Simulation summary

SnPt2Co (P4/mmm, #123), on the lattice of RhPt2Sn by PBEsol (remark: without LO-TO splitting) → maximum zone-center phonon frequency (no LO-TO splitting) 182 cm-1
Al3Cu3Ir2 (P-62m, #189) by PBEsol → calculated electronic band gap 0.00 eV